{"formula": "Sc2GeSiO7", "sg": "#8", "xc": "PBEsol", "volume [Å³/atom]": 12.0}